GeO4Pb2 (I4/mmm), lattice parameters set to Ca2GeO4 values by DFT-r2SCAN → calculated smallest valence-to-conduction band gap at the same k-point 2.654 eV
SeSn2Te (Pmn21) by evGW0@PBEsol → calculated smallest valence-to-conduction band gap at the same k-point 1.029 eV
C6H8N2O2 (P21/c), at 1.5 GPa by HSE06+D3 → calculated smallest valence-to-conduction band gap at the same k-point 3.268 eV
CuAsN2 (I-42d), on the lattice of CuPN2 by DFT-HSE06 → calculated smallest valence-to-conduction band gap at the same k-point 2.662 eV
PbTe (P63/mmc), -1% uniaxial strain along [0001] by PBEsol0 → calculated smallest valence-to-conduction band gap at the same k-point 0.950 eV, optical transition energy (median) 3.260 eV; vs observed: unstrained PbTe (rocksalt, Fm-3m): smallest direct gap = 0.32 eV (300 K)
Ba2PbSrTe4 (P2/m) by TPSSh → calculated smallest valence-to-conduction band gap at the same k-point 2.500 eV
Ge2Te5 (C2/m), [100]–[010] shear strain: +3.6% by DFT-HSE06 → calculated smallest valence-to-conduction band gap at the same k-point 0.745 eV, E(ε) − E(0) 1.388 meV atom⁻¹, shear stress component 0.467 GPa
PbBi2O6 (P-31m) by M11 → calculated smallest valence-to-conduction band gap at the same k-point 6.393 eV